Calculated properties

## Y-doped monoclinic HfO2 (P21/c) with Y on 6.25% of cation sites and charge-compensating vacancies on 1.56% of O sites, epitaxially strained to the (001) plane of the polar phase at +1% biaxial strain, in its own lowest-energy orientation, single Hf30Y2O63 SQS
r2SCAN+rVV10 results
mean Bader charge of Y: 2.23 e
mean Bader charge of Hf: 2.72 e
mean Bader charge of O: -1.37 e

## Y-doped monoclinic ZrO2 (P21/c) with Y on 6.25% of cation sites and charge-compensating vacancies on 1.56% of O sites, epitaxially strained to the (111) plane of the polar phase at +3% biaxial strain, in its own lowest-energy orientation, single Zr30Y2O63 SQS
r2SCAN+rVV10 results
mean Bader charge of Y: 2.24 e
mean Bader charge of Zr: 2.67 e
mean Bader charge of O: -1.34 e

## co-substituted orthorhombic HfO2 (space group Pbcn, No. 60) with cation-site occupancies of 6.25% Y and 3.12% Ce and 1.56% of the O sublattice unoccupied to balance the charge, stress-free, Hf29Y2CeO63 SQS supercell, one configuration
r2SCAN+rVV10 results
mean Bader charge of Y: 2.27 e
mean Bader charge of Hf: 2.73 e
mean Bader charge of Ce: 2.44 e
mean Bader charge of O: -1.37 e

## polar o-HfO2 co-doped on the cation sublattice with Y (6.25%) and Ta (6.25%), (001) film, 0% biaxial strain, one Hf28Y2Ta2O64 SQS
r2SCAN+rVV10 results
mean Bader charge of Y: 2.25 e
mean Bader charge of Hf: 2.73 e
mean Bader charge of Ta: 3.04 e
mean Bader charge of O: -1.36 e